Relaxed structures from a DFT study of interstitial Ni at the threading edge (a-type) dislocation in SiC (P63mc)

They can include metastable forms and reference structures, such as a clean host or a free molecule. Learned potentials proposed many of the starting structures, and made any amorphous part.

The defect in the dipole's cell (C240NiSi240, charge +1, net moment 1 μB), relaxed in r2SCAN:
481
Lattice="13.9724 -16.1839 0.0157 16.7774 16.1839 -0.0009 0 0 10.0766" pbc="T T T"
Si 13.476 -11.262 0.013
Si 10.414 -11.238 0.016
Si 8.994 -8.577 0.012
Si 12.034 -8.592 0.01
Si 3.01 -3.264 0.008
Si 11.863 -3.205 0.007
Si 9.963 -0.532 0.006
Si 26.5 -0.405 0.022
Si 29.592 -0.439 0.016
Si 19.132 -0.254 0.029
Si 23.338 -0.302 0.04
Si 7.635 2.07 0.014
Si 25.459 2.315 0.023
Si 28.483 2.257 0.017
Si 22.556 2.522 0.029
Si 19.813 2.571 0.022
Si 24.181 5.049 0.02
Si 18.181 5.122 0.011
Si 21.183 5.189 0.025
Si 16.618 7.733 0.005
Si 19.65 7.723 0.011
Si 22.725 7.678 0.011
Si 21.199 10.243 0.004
Si 18.172 10.347 0.005
Si 16.81 13.047 0.003
Si 13.744 13.078 -0.001
Si 4.82 -0.755 0.062
C 5.969 -3.464 1.846
C 7.387 -1.006 1.791
C 14.821 -13.956 1.903
C 10.422 -11.252 1.898
C 13.487 -11.272 1.902
C 16.611 -11.296 1.909
C 8.993 -8.601 1.89
C 12.037 -8.61 1.895
C 15.112 -8.585 1.901
C 18.232 -8.571 1.903
C 21.329 -8.548 1.904
C 7.483 -6.014 1.877
C 10.511 -5.982 1.886
C 13.533 -5.906 1.895
C 16.62 -5.848 1.896
C 22.902 -5.772 1.896
C 19.758 -5.739 1.898
C 8.936 -3.414 1.872
C 3.04 -3.239 1.892
C 11.863 -3.228 1.896
C 14.894 -3.167 1.895
C 18.023 -3.059 1.896
C 24.621 -3.089 1.9
C 21.41 -3.007 1.889
C 4.729 -0.62 1.933
C 1.853 -0.482 1.877
C 10.056 -0.541 1.896
C 12.985 -0.458 1.888
C 15.99 -0.391 1.889
C 23.44 -0.358 1.933
C 26.538 -0.415 1.909
C 29.598 -0.442 1.903
C 18.967 -0.13 1.927
C 7.47 1.954 1.904
C 4.034 2.144 1.893
C 10.776 2.211 1.892
C 13.875 2.298 1.884
C 25.482 2.301 1.898
C 28.504 2.252 1.901
C 16.822 2.419 1.863
C 22.553 2.448 1.902
C 19.709 2.6 1.884
C 5.811 4.798 1.894
C 8.96 4.855 1.9
C 12.097 4.971 1.893
C 15.151 5.045 1.886
C 24.181 5.015 1.895
C 18.15 5.121 1.886
C 21.179 5.131 1.895
C 22.721 7.645 1.886
C 10.464 7.659 1.891
C 13.56 7.699 1.889
C 16.611 7.726 1.888
C 19.653 7.696 1.887
C 21.205 10.223 1.877
C 18.184 10.341 1.888
C 12.055 10.382 1.886
C 15.14 10.381 1.888
C 16.824 13.037 1.89
C 13.767 13.062 1.89
Si 13.195 -14.856 2.535
Si 11.912 -12.16 2.534
Si 15.003 -12.175 2.53
Si 10.497 -9.494 2.532
Si 13.562 -9.494 2.53
Si 16.661 -9.483 2.527
Si 19.788 -9.511 2.525
Si 9.001 -6.869 2.526
Si 5.947 -6.825 2.527
Si 12.037 -6.848 2.527
Si 15.095 -6.785 2.525
Si 18.213 -6.719 2.522
Si 21.326 -6.683 2.523
Si 7.463 -4.306 2.516
Si 4.451 -4.245 2.517
Si 10.451 -4.243 2.521
Si 13.423 -4.122 2.525
Si 16.513 -4.041 2.524
Si 22.977 -3.954 2.522
Si 26.139 -4.011 2.531
Si 19.715 -3.874 2.527
Si 5.979 -1.767 2.521
Si 8.825 -1.698 2.524
Si 3.215 -1.475 2.541
Si 11.6 -1.442 2.528
Si 14.572 -1.379 2.519
Si 17.629 -1.274 2.521
Si 21.788 -1.256 2.52
Si 24.918 -1.308 2.537
Si 28.005 -1.346 2.536
C 20.361 -0.121 2.474
Si 5.51 1.095 2.511
Si 9.319 1.167 2.521
Si 2.326 1.274 2.515
Si 12.446 1.315 2.516
Si 15.467 1.391 2.517
Si 26.917 1.357 2.539
Si 18.343 1.597 2.512
Si 4.178 3.949 2.509
Si 7.402 3.861 2.51
Si 10.592 4.014 2.512
Si 13.681 4.091 2.517
Si 25.643 4.071 2.536
Si 16.691 4.176 2.519
Si 22.644 4.197 2.543
Si 19.671 4.29 2.537
Si 8.92 6.712 2.514
Si 12.034 6.776 2.517
Si 15.099 6.816 2.521
Si 18.127 6.848 2.527
Si 21.18 6.842 2.535
Si 24.226 6.752 2.532
Si 19.667 9.418 2.526
Si 10.479 9.486 2.512
Si 13.587 9.485 2.518
Si 16.642 9.478 2.524
Si 15.259 12.15 2.521
Si 18.276 12.091 2.526
Si 17.069 14.808 2.52
Si 23.92 1.444 2.554
Si 21.058 1.64 2.645
C 5.974 -1.836 4.328
C 13.256 -14.862 4.433
C 11.941 -12.165 4.429
C 15.029 -12.182 4.429
C 10.51 -9.494 4.422
C 13.572 -9.499 4.425
C 16.67 -9.491 4.429
C 19.789 -9.523 4.433
C 9.003 -6.872 4.409
C 12.033 -6.852 4.417
C 5.943 -6.829 4.407
C 15.089 -6.794 4.425
C 18.209 -6.727 4.428
C 21.322 -6.682 4.43
C 4.447 -4.269 4.387
C 7.459 -4.325 4.39
C 10.431 -4.25 4.402
C 13.394 -4.137 4.418
C 16.482 -4.051 4.427
C 26.148 -4.002 4.433
C 19.687 -3.866 4.428
C 22.939 -3.883 4.431
C 8.78 -1.716 4.396
C 3.251 -1.507 4.413
C 11.541 -1.471 4.417
C 14.51 -1.4 4.413
C 28.053 -1.353 4.431
C 17.572 -1.297 4.401
C 24.949 -1.285 4.428
C 5.591 1.09 4.429
C 9.262 1.167 4.429
C 2.391 1.271 4.422
C 12.387 1.304 4.42
C 15.419 1.371 4.416
C 26.983 1.354 4.432
C 18.337 1.545 4.405
C 24.03 1.495 4.432
C 4.197 3.938 4.416
C 7.402 3.855 4.417
C 10.577 4.003 4.416
C 13.662 4.074 4.416
C 16.682 4.147 4.416
C 25.676 4.083 4.429
C 22.669 4.219 4.421
C 19.68 4.252 4.416
C 8.918 6.705 4.417
C 12.027 6.771 4.416
C 15.096 6.803 4.415
C 18.127 6.829 4.412
C 21.176 6.837 4.412
C 24.235 6.761 4.417
C 19.664 9.407 4.404
C 10.471 9.499 4.417
C 13.591 9.482 4.416
C 16.649 9.467 4.411
C 15.281 12.142 4.413
C 18.291 12.077 4.405
C 17.119 14.795 4.416
Ni 21.21 -0.461 4.494
C 21.194 1.58 4.494
Si 16.621 -11.304 5.046
Si 12.042 -8.614 5.049
Si 15.113 -8.592 5.046
Si 18.229 -8.576 5.044
Si 21.33 -8.549 5.044
Si 7.48 -6.034 5.044
Si 10.504 -5.991 5.046
Si 13.522 -5.917 5.045
Si 16.606 -5.856 5.043
Si 19.747 -5.745 5.036
Si 22.89 -5.735 5.043
Si 5.957 -3.518 5.041
Si 8.915 -3.445 5.046
Si 3.05 -3.27 5.037
Si 11.834 -3.249 5.044
Si 14.854 -3.178 5.041
Si 17.978 -3.062 5.039
Si 24.628 -3.054 5.049
Si 21.311 -2.88 4.995
Si 4.802 -0.672 5.012
Si 12.917 -0.474 5.047
Si 15.916 -0.401 5.035
Si 18.908 -0.156 4.984
Si 23.523 -0.217 5.039
Si 7.486 2.016 5.048
Si 4.069 2.136 5.042
Si 10.757 2.208 5.045
Si 13.849 2.282 5.043
Si 5.809 4.807 5.033
Si 8.968 4.862 5.028
Si 12.093 4.965 5.035
Si 15.15 5.026 5.041
Si 22.717 7.635 5.049
Si 10.464 7.668 5.031
Si 13.563 7.694 5.038
Si 16.615 7.709 5.043
Si 19.65 7.682 5.046
Si 21.198 10.203 5.043
Si 18.188 10.327 5.04
Si 12.062 10.39 5.035
Si 15.151 10.373 5.04
Si 16.85 13.026 5.04
Si 13.794 13.061 5.037
Si 14.86 -13.964 5.055
Si 13.504 -11.278 5.05
Si 10.445 -11.25 5.055
Si 8.999 -8.604 5.05
Si 7.308 -1.075 5.13
Si 9.983 -0.566 5.063
Si 1.913 -0.495 5.06
Si 26.59 -0.412 5.055
Si 29.652 -0.449 5.058
Si 28.55 2.245 5.057
Si 25.551 2.323 5.066
Si 16.827 2.382 5.053
Si 19.748 2.515 5.064
Si 22.634 2.487 5.078
Si 24.202 5.025 5.057
Si 18.157 5.087 5.05
Si 21.179 5.113 5.05
C 14.858 -13.962 6.948
C 13.501 -11.268 6.94
C 16.62 -11.302 6.94
C 10.44 -11.242 6.941
C 9.005 -8.578 6.93
C 12.041 -8.596 6.935
C 15.114 -8.584 6.939
C 18.232 -8.577 6.942
C 21.331 -8.549 6.942
C 7.485 -5.999 6.917
C 10.5 -5.952 6.926
C 13.523 -5.898 6.934
C 16.614 -5.85 6.939
C 19.749 -5.74 6.935
C 22.877 -5.725 6.941
C 5.951 -3.499 6.899
C 8.884 -3.361 6.906
C 3.044 -3.271 6.908
C 11.821 -3.222 6.927
C 14.864 -3.167 6.931
C 18.001 -3.069 6.938
C 24.594 -3.056 6.945
C 21.297 -2.824 6.927
C 5.143 -0.778 6.879
C 6.783 -0.811 6.893
C 9.816 -0.555 6.935
C 2.039 -0.503 6.942
C 12.876 -0.468 6.933
C 15.914 -0.413 6.922
C 26.602 -0.413 6.945
C 29.68 -0.447 6.946
C 18.933 -0.305 6.891
C 23.569 -0.316 6.934
C 4.092 2.123 6.938
C 7.581 2.084 6.938
C 10.795 2.226 6.939
C 13.876 2.293 6.932
C 28.541 2.252 6.946
C 16.869 2.361 6.938
C 19.747 2.574 6.926
C 22.641 2.553 6.936
C 5.825 4.794 6.933
C 8.99 4.896 6.924
C 12.107 4.985 6.927
C 15.164 5.034 6.928
C 18.16 5.114 6.928
C 24.207 5.057 6.937
C 21.182 5.172 6.919
C 10.466 7.684 6.927
C 13.565 7.707 6.928
C 16.614 7.728 6.925
C 19.646 7.711 6.921
C 22.722 7.671 6.924
C 21.195 10.226 6.916
C 18.183 10.342 6.92
C 12.051 10.401 6.929
C 15.145 10.388 6.927
C 16.848 13.037 6.923
C 13.777 13.069 6.926
C 25.527 2.313 6.954
Si 21.307 -4.766 7.544
Si 7.352 -2.572 7.55
Si 4.582 -2.487 7.546
Si 19.502 -2.048 7.55
Si 16.504 -13.101 7.575
Si 13.349 -13.044 7.575
Si 11.987 -10.367 7.572
Si 15.074 -10.384 7.569
Si 18.222 -10.429 7.567
Si 8.963 -10.313 7.576
Si 7.488 -7.716 7.568
Si 10.523 -7.708 7.568
Si 13.566 -7.689 7.567
Si 16.659 -7.669 7.564
Si 19.774 -7.61 7.561
Si 22.873 -7.584 7.563
Si 5.956 -5.186 7.561
Si 8.969 -5.109 7.565
Si 11.972 -5.008 7.564
Si 15.026 -4.965 7.561
Si 18.132 -4.883 7.556
Si 24.486 -4.856 7.562
Si 10.257 -2.336 7.561
Si 13.265 -2.258 7.56
Si 16.334 -2.197 7.556
Si 26.253 -2.186 7.569
Si 23.075 -2.06 7.556
Si 3.752 0.347 7.567
Si 8.111 0.337 7.569
Si 11.245 0.45 7.567
Si 0.557 0.45 7.563
Si 14.304 0.513 7.561
Si 25.165 0.547 7.585
Si 28.208 0.483 7.576
Si 17.31 0.59 7.556
Si 20.117 0.888 7.563
Si 22.335 0.853 7.572
Si 5.829 2.928 7.571
Si 9.123 3.09 7.56
Si 12.282 3.194 7.56
Si 27.074 3.179 7.582
Si 15.323 3.257 7.563
Si 24.134 3.329 7.593
Si 18.257 3.383 7.574
Si 21.197 3.478 7.576
Si 7.385 5.774 7.552
Si 10.518 5.862 7.553
Si 13.615 5.92 7.558
Si 16.644 5.974 7.564
Si 19.659 5.993 7.571
Si 22.714 5.956 7.575
Si 21.187 8.511 7.565
Si 12.019 8.601 7.554
Si 15.097 8.615 7.559
Si 18.142 8.596 7.563
Si 19.727 11.164 7.559
Si 13.632 11.29 7.556
Si 16.702 11.267 7.559
Si 18.422 13.907 7.558
Si 15.378 13.963 7.557
C 7.49 -7.7 9.447
C 5.961 -5.153 9.434
C 8.985 -5.091 9.445
C 4.529 -2.467 9.436
C 7.41 -2.54 9.403
C 3.57 0.376 9.438
C 8.303 0.367 9.422
C 15.359 3.278 9.445
C 18.294 3.392 9.442
C 21.198 3.524 9.442
C 16.654 5.983 9.449
C 19.662 6.013 9.449
C 21.193 8.525 9.447
C 18.376 13.92 9.449
C 14.435 -15.721 9.464
C 16.476 -13.092 9.475
C 13.311 -13.035 9.468
C 11.972 -10.359 9.463
C 15.064 -10.378 9.469
C 18.223 -10.434 9.474
C 8.947 -10.311 9.458
C 10.522 -7.701 9.455
C 13.566 -7.678 9.463
C 16.664 -7.665 9.466
C 19.773 -7.604 9.467
C 22.873 -7.585 9.467
C 11.986 -4.99 9.458
C 15.043 -4.952 9.46
C 18.147 -4.876 9.46
C 24.474 -4.859 9.464
C 21.309 -4.775 9.454
C 10.302 -2.31 9.453
C 13.314 -2.241 9.457
C 16.386 -2.184 9.459
C 26.207 -2.184 9.47
C 19.57 -2.06 9.486
C 23.02 -2.088 9.468
C 11.351 0.471 9.45
C 14.395 0.531 9.452
C 28.125 0.491 9.468
C 17.444 0.607 9.453
C 25.03 0.552 9.483
C 22.033 0.848 9.46
C 20.406 0.888 9.46
C 5.833 2.878 9.47
C 9.146 3.094 9.471
C 12.316 3.208 9.457
C 27.031 3.187 9.466
C 24.088 3.322 9.465
C 7.384 5.771 9.459
C 10.524 5.865 9.458
C 13.624 5.93 9.452
C 22.716 5.973 9.451
C 12.015 8.603 9.453
C 15.094 8.623 9.452
C 18.139 8.607 9.451
C 19.717 11.175 9.45
C 13.615 11.296 9.452
C 16.687 11.278 9.452
C 15.333 13.971 9.452
Si 14.8 -13.957 10.09
Si 16.6 -11.294 10.088
Si 15.109 -8.576 10.085
Si 18.231 -8.572 10.082
Si 21.33 -8.542 10.081
Si 7.485 -5.983 10.081
Si 10.509 -5.95 10.082
Si 13.536 -5.888 10.082
Si 16.625 -5.838 10.077
Si 19.75 -5.744 10.073
Si 22.884 -5.739 10.072
Si 5.954 -3.441 10.057
Si 8.917 -3.352 10.072
Si 14.904 -3.149 10.079
Si 18.037 -3.054 10.075
Si 24.575 -3.054 10.081
Si 21.323 -2.92 10.062
Si 7.119 -0.835 10.079
Si 1.902 -0.492 10.069
Si 12.973 -0.45 10.079
Si 16.021 -0.389 10.079
Si 4.027 2.125 10.074
Si 10.852 2.238 10.077
Si 13.935 2.309 10.075
Si 16.925 2.386 10.068
Si 5.824 4.795 10.069
Si 9.002 4.904 10.076
Si 12.128 4.996 10.076
Si 15.183 5.049 10.077
Si 10.472 7.686 10.07
Si 13.569 7.715 10.075
Si 12.044 10.405 10.07
Si 15.134 10.394 10.077

The defect in the dipole's cell (C240NiSi240, charge +2), relaxed in r2SCAN:
481
Lattice="13.9724 -16.1839 0.0157 16.7774 16.1839 -0.0009 0 0 10.0766" pbc="T T T"
Si 16.604 -11.305 0.013
Si 3.011 -3.265 0.008
Si 8.906 -3.333 0.01
Si 11.853 -3.204 0.01
Si 9.952 -0.527 0.01
Si 12.963 -0.452 0.008
Si 16.011 -0.397 0.012
Si 23.349 -0.31 0.02
Si 4.043 2.111 0.012
Si 7.646 2.096 0.026
Si 10.848 2.238 0.007
Si 9.008 4.91 0.004
Si 21.182 5.212 0.007
Si 18.172 10.351 0.002
Si 16.813 13.048 0.002
Si 4.813 -0.768 0.077
Si 7.12 -0.803 0.113
C 14.832 -13.966 1.902
C 10.413 -11.259 1.892
C 13.485 -11.278 1.9
C 16.621 -11.311 1.91
C 8.993 -8.599 1.884
C 12.032 -8.611 1.894
C 15.113 -8.589 1.903
C 18.231 -8.566 1.909
C 21.332 -8.543 1.911
C 7.485 -6.009 1.877
C 10.505 -5.969 1.888
C 13.532 -5.907 1.897
C 16.622 -5.843 1.901
C 22.905 -5.77 1.906
C 19.761 -5.731 1.913
C 5.962 -3.468 1.851
C 8.916 -3.372 1.885
C 3.026 -3.259 1.889
C 11.859 -3.229 1.898
C 14.895 -3.165 1.9
C 24.619 -3.09 1.904
C 18.034 -3.047 1.905
C 21.413 -2.987 1.898
C 7.317 -0.766 1.935
C 4.686 -0.673 1.929
C 1.838 -0.49 1.877
C 10.047 -0.55 1.889
C 12.988 -0.46 1.895
C 16.013 -0.39 1.901
C 26.532 -0.42 1.899
C 29.589 -0.445 1.899
C 23.443 -0.345 1.903
C 4.095 2.103 1.899
C 7.498 2.056 1.907
C 10.776 2.208 1.898
C 28.496 2.246 1.896
C 13.881 2.295 1.888
C 25.464 2.293 1.889
C 16.825 2.426 1.863
C 22.574 2.483 1.869
C 19.687 2.645 1.855
C 5.815 4.816 1.897
C 8.976 4.883 1.904
C 12.102 4.971 1.894
C 15.151 5.045 1.884
C 24.182 5.022 1.878
C 18.142 5.134 1.876
C 21.178 5.15 1.875
C 10.47 7.667 1.895
C 13.561 7.7 1.889
C 16.606 7.728 1.883
C 19.649 7.701 1.879
C 22.723 7.653 1.877
C 21.202 10.221 1.875
C 18.177 10.337 1.884
C 12.057 10.383 1.888
C 15.137 10.381 1.886
C 16.818 13.034 1.888
C 13.765 13.061 1.888
C 19.016 -0.093 1.952
C 20.436 -0.047 2.361
Si 21.064 1.7 2.443
Si 13.201 -14.861 2.528
Si 11.911 -12.165 2.527
Si 15.01 -12.184 2.527
Si 10.494 -9.495 2.526
Si 13.56 -9.497 2.528
Si 16.666 -9.495 2.529
Si 19.786 -9.512 2.528
Si 8.999 -6.861 2.524
Si 5.949 -6.811 2.522
Si 12.029 -6.842 2.526
Si 15.093 -6.788 2.528
Si 18.213 -6.719 2.529
Si 21.328 -6.688 2.531
Si 7.458 -4.292 2.516
Si 4.454 -4.242 2.516
Si 10.426 -4.218 2.524
Si 13.414 -4.123 2.527
Si 16.511 -4.039 2.529
Si 22.98 -3.96 2.53
Si 26.146 -4.015 2.532
Si 19.734 -3.868 2.539
Si 5.989 -1.765 2.513
Si 8.741 -1.629 2.522
Si 3.197 -1.497 2.535
Si 11.581 -1.444 2.524
Si 14.571 -1.38 2.522
Si 17.654 -1.274 2.523
Si 24.924 -1.313 2.521
Si 28.008 -1.349 2.53
Si 21.828 -1.248 2.548
Si 5.692 0.992 2.477
Si 9.278 1.167 2.508
Si 2.362 1.259 2.508
Si 12.436 1.315 2.516
Si 26.911 1.35 2.525
Si 15.464 1.392 2.516
Si 23.907 1.42 2.515
Si 18.341 1.62 2.497
Si 4.202 3.917 2.505
Si 7.416 3.893 2.504
Si 10.59 4.014 2.514
Si 13.678 4.091 2.517
Si 25.637 4.067 2.521
Si 16.685 4.189 2.514
Si 22.645 4.234 2.513
Si 19.667 4.337 2.513
Si 8.928 6.718 2.518
Si 12.035 6.775 2.519
Si 15.096 6.82 2.519
Si 24.228 6.765 2.52
Si 18.121 6.865 2.519
Si 21.181 6.868 2.521
Si 19.666 9.428 2.521
Si 10.485 9.484 2.517
Si 13.589 9.485 2.518
Si 16.639 9.482 2.521
Si 15.261 12.15 2.519
Si 18.271 12.087 2.522
Si 17.066 14.808 2.517
C 5.963 -1.856 4.329
C 13.236 -14.865 4.428
C 11.926 -12.173 4.422
C 15.026 -12.187 4.426
C 10.497 -9.508 4.417
C 13.568 -9.503 4.424
C 16.673 -9.495 4.431
C 19.79 -9.521 4.437
C 8.998 -6.878 4.407
C 12.028 -6.855 4.418
C 5.944 -6.825 4.402
C 15.091 -6.793 4.428
C 18.216 -6.718 4.436
C 21.327 -6.685 4.439
C 4.445 -4.273 4.388
C 7.458 -4.325 4.392
C 10.421 -4.245 4.407
C 13.395 -4.136 4.421
C 16.498 -4.041 4.433
C 26.159 -4.015 4.434
C 22.964 -3.919 4.447
C 19.727 -3.832 4.445
C 8.763 -1.704 4.403
C 3.237 -1.52 4.41
C 11.537 -1.471 4.417
C 14.52 -1.4 4.417
C 28.05 -1.357 4.425
C 17.622 -1.29 4.407
C 24.961 -1.313 4.417
C 21.839 -1.163 4.438
C 5.646 1.065 4.419
C 9.264 1.172 4.425
C 2.397 1.263 4.419
C 12.401 1.305 4.421
C 26.925 1.344 4.42
C 15.451 1.376 4.417
C 23.869 1.422 4.407
C 18.383 1.579 4.396
C 4.207 3.927 4.414
C 7.41 3.867 4.418
C 10.581 4.004 4.418
C 13.668 4.073 4.417
C 25.64 4.055 4.416
C 16.688 4.156 4.412
C 22.629 4.202 4.393
C 19.691 4.271 4.392
C 8.922 6.708 4.421
C 24.221 6.747 4.406
C 12.031 6.767 4.419
C 15.098 6.802 4.413
C 18.129 6.833 4.403
C 21.176 6.854 4.398
C 19.662 9.412 4.399
C 10.48 9.489 4.422
C 13.595 9.476 4.416
C 16.648 9.466 4.408
C 15.283 12.139 4.411
C 18.287 12.075 4.402
C 17.112 14.793 4.413
Ni 21.04 0.572 4.464
Si 10.433 -11.263 5.048
Si 13.503 -11.284 5.047
Si 16.629 -11.316 5.044
Si 8.994 -8.607 5.045
Si 12.037 -8.619 5.046
Si 15.115 -8.598 5.046
Si 18.233 -8.58 5.048
Si 7.481 -6.025 5.044
Si 10.497 -5.985 5.045
Si 13.519 -5.92 5.046
Si 16.61 -5.857 5.049
Si 19.759 -5.75 5.049
Si 5.957 -3.515 5.047
Si 3.05 -3.273 5.036
Si 11.825 -3.247 5.045
Si 14.854 -3.182 5.047
Si 4.796 -0.693 5.004
Si 7.49 2.015 5.043
Si 4.099 2.116 5.027
Si 10.75 2.206 5.042
Si 13.847 2.287 5.047
Si 5.815 4.802 5.034
Si 8.966 4.861 5.031
Si 12.089 4.962 5.037
Si 15.142 5.034 5.042
Si 24.19 5.018 5.046
Si 18.151 5.104 5.044
Si 21.173 5.152 5.04
Si 22.719 7.649 5.043
Si 10.467 7.659 5.036
Si 13.562 7.692 5.038
Si 16.612 7.715 5.04
Si 19.647 7.699 5.04
Si 21.198 10.21 5.041
Si 18.187 10.332 5.038
Si 12.069 10.378 5.038
Si 15.152 10.372 5.038
Si 16.852 13.026 5.038
Si 13.801 13.055 5.036
Si 14.865 -13.97 5.05
Si 21.331 -8.557 5.05
Si 22.902 -5.765 5.055
Si 8.901 -3.425 5.051
Si 18.001 -3.072 5.053
Si 24.647 -3.088 5.053
Si 21.39 -2.945 5.07
Si 7.279 -1.028 5.102
Si 9.966 -0.565 5.066
Si 1.914 -0.499 5.059
Si 12.903 -0.472 5.051
Si 29.654 -0.452 5.057
Si 15.896 -0.389 5.051
Si 26.597 -0.425 5.052
Si 23.526 -0.341 5.055
Si 18.807 -0.095 5.083
Si 28.531 2.241 5.05
Si 25.488 2.301 5.056
Si 16.824 2.415 5.064
Si 22.537 2.5 5.063
Si 19.789 2.569 5.055
C 14.855 -13.968 6.944
C 10.426 -11.252 6.932
C 13.494 -11.274 6.936
C 16.621 -11.309 6.939
C 8.999 -8.582 6.924
C 12.034 -8.601 6.932
C 15.112 -8.589 6.939
C 18.232 -8.579 6.947
C 21.332 -8.551 6.949
C 7.485 -5.996 6.917
C 10.494 -5.95 6.926
C 13.521 -5.901 6.936
C 16.614 -5.85 6.945
C 19.751 -5.745 6.947
C 5.955 -3.495 6.907
C 8.874 -3.352 6.916
C 3.042 -3.274 6.906
C 11.818 -3.223 6.928
C 14.864 -3.168 6.936
C 18.007 -3.071 6.948
C 24.598 -3.068 6.948
C 5.136 -0.78 6.877
C 6.776 -0.806 6.891
C 9.81 -0.551 6.943
C 2.035 -0.506 6.941
C 12.874 -0.47 6.936
C 29.675 -0.451 6.943
C 15.913 -0.413 6.934
C 26.596 -0.423 6.939
C 18.918 -0.302 6.922
C 23.555 -0.342 6.924
C 4.101 2.116 6.929
C 7.584 2.089 6.94
C 10.798 2.226 6.937
C 28.525 2.244 6.937
C 13.882 2.291 6.935
C 25.496 2.296 6.934
C 16.875 2.363 6.94
C 22.604 2.546 6.906
C 19.756 2.585 6.906
C 5.827 4.795 6.935
C 8.994 4.898 6.926
C 12.111 4.983 6.929
C 15.167 5.034 6.927
C 18.162 5.122 6.917
C 24.193 5.052 6.921
C 21.178 5.183 6.904
C 10.469 7.681 6.931
C 13.567 7.705 6.928
C 16.614 7.729 6.921
C 19.646 7.719 6.914
C 22.722 7.677 6.916
C 21.197 10.23 6.913
C 18.182 10.344 6.917
C 12.054 10.395 6.931
C 15.146 10.386 6.925
C 16.847 13.036 6.921
C 13.779 13.065 6.925
C 22.88 -5.737 6.953
C 21.307 -2.868 6.966
Si 4.582 -2.487 7.548
Si 22.336 0.837 7.546
Si 20.106 0.898 7.55
Si 13.348 -13.051 7.57
Si 16.515 -13.111 7.572
Si 11.984 -10.371 7.567
Si 15.076 -10.392 7.568
Si 18.223 -10.435 7.57
Si 8.959 -10.312 7.566
Si 7.489 -7.706 7.564
Si 10.519 -7.704 7.566
Si 13.563 -7.694 7.566
Si 16.658 -7.676 7.568
Si 19.774 -7.62 7.569
Si 5.958 -5.176 7.565
Si 8.964 -5.095 7.569
Si 11.967 -5.008 7.565
Si 15.022 -4.971 7.565
Si 18.133 -4.895 7.566
Si 24.49 -4.872 7.569
Si 21.309 -4.79 7.571
Si 7.345 -2.545 7.571
Si 10.248 -2.332 7.566
Si 13.256 -2.261 7.564
Si 16.328 -2.206 7.565
Si 26.258 -2.198 7.57
Si 19.509 -2.077 7.564
Si 23.078 -2.095 7.574
Si 3.757 0.343 7.569
Si 8.091 0.337 7.589
Si 0.56 0.446 7.562
Si 11.233 0.45 7.572
Si 14.289 0.512 7.57
Si 25.163 0.53 7.576
Si 28.209 0.476 7.572
Si 17.286 0.595 7.581
Si 5.835 2.926 7.572
Si 9.122 3.09 7.561
Si 12.275 3.192 7.563
Si 27.064 3.171 7.569
Si 15.313 3.264 7.567
Si 24.124 3.33 7.562
Si 18.247 3.402 7.558
Si 21.19 3.504 7.57
Si 7.385 5.769 7.556
Si 10.518 5.859 7.557
Si 13.61 5.92 7.559
Si 16.637 5.984 7.559
Si 19.655 6.012 7.562
Si 22.713 5.972 7.564
Si 21.188 8.523 7.561
Si 8.903 8.588 7.556
Si 12.019 8.595 7.557
Si 15.096 8.618 7.558
Si 18.14 8.605 7.558
Si 19.728 11.168 7.558
Si 13.635 11.285 7.556
Si 16.703 11.269 7.557
Si 18.425 13.906 7.557
Si 15.382 13.96 7.556
C 8.943 -10.312 9.447
C 7.49 -7.694 9.443
C 5.962 -5.148 9.436
C 8.982 -5.079 9.45
C 4.525 -2.473 9.431
C 7.405 -2.504 9.435
C 3.567 0.37 9.437
C 8.294 0.377 9.444
C 22.032 0.85 9.433
C 20.401 0.901 9.438
C 15.358 3.277 9.447
C 24.083 3.322 9.436
C 18.285 3.4 9.424
C 21.193 3.537 9.426
C 16.65 5.986 9.443
C 19.658 6.02 9.439
C 22.715 5.98 9.438
C 21.193 8.529 9.441
C 15.093 8.624 9.45
C 18.136 8.608 9.445
C 19.714 11.172 9.447
C 16.686 11.277 9.45
C 18.373 13.917 9.448
C 14.43 -15.726 9.462
C 16.483 -13.102 9.475
C 13.306 -13.042 9.465
C 11.966 -10.365 9.459
C 15.063 -10.384 9.469
C 18.223 -10.433 9.476
C 10.519 -7.698 9.453
C 13.564 -7.682 9.463
C 16.662 -7.665 9.47
C 19.774 -7.604 9.476
C 22.876 -7.588 9.475
C 11.984 -4.99 9.459
C 15.042 -4.954 9.464
C 18.149 -4.875 9.47
C 24.476 -4.864 9.469
C 21.312 -4.783 9.474
C 10.303 -2.307 9.455
C 13.313 -2.242 9.461
C 16.386 -2.184 9.467
C 26.206 -2.189 9.468
C 19.573 -2.056 9.495
C 23.024 -2.094 9.474
C 11.352 0.472 9.454
C 14.398 0.529 9.46
C 25.023 0.544 9.466
C 28.119 0.485 9.463
C 17.447 0.607 9.473
C 5.839 2.886 9.47
C 9.159 3.107 9.469
C 12.321 3.207 9.46
C 27.019 3.178 9.456
C 7.387 5.774 9.463
C 10.531 5.87 9.461
C 13.626 5.93 9.453
C 12.018 8.604 9.455
C 13.615 11.294 9.452
C 15.331 13.969 9.45
Si 14.807 -13.963 10.089
Si 13.475 -11.267 10.087
Si 10.411 -11.241 10.084
Si 8.994 -8.57 10.082
Si 12.03 -8.593 10.084
Si 15.107 -8.583 10.086
Si 18.229 -8.577 10.087
Si 21.331 -8.547 10.089
Si 7.485 -5.972 10.082
Si 10.502 -5.941 10.083
Si 13.529 -5.89 10.084
Si 16.62 -5.842 10.083
Si 19.751 -5.751 10.088
Si 22.888 -5.749 10.083
Si 5.957 -3.43 10.066
Si 14.895 -3.154 10.083
Si 18.032 -3.06 10.082
Si 24.583 -3.064 10.085
Si 21.335 -2.935 10.076
Si 1.906 -0.495 10.07
Si 26.504 -0.412 10.088
Si 29.596 -0.442 10.089
Si 19.14 -0.26 10.08
Si 13.927 2.308 10.079
Si 25.455 2.307 10.082
Si 28.482 2.251 10.086
Si 16.915 2.395 10.066
Si 22.558 2.533 10.055
Si 19.799 2.591 10.054
Si 5.826 4.793 10.074
Si 12.127 4.995 10.078
Si 15.179 5.054 10.075
Si 18.175 5.139 10.075
Si 24.181 5.059 10.077
Si 10.477 7.685 10.075
Si 13.57 7.716 10.075
Si 16.615 7.74 10.077
Si 19.649 7.737 10.08
Si 22.727 7.693 10.079
Si 21.202 10.253 10.079
Si 12.049 10.401 10.073
Si 15.136 10.396 10.076
Si 13.75 13.075 10.074
